Computed values

PbSe (Cmcm), freestanding sheet, 1 layer
functional: rev-vdW-DF2
electron affinity: 3.31 eV
experiment: PbSe (Fm-3m): electron affinity = 4.2 eV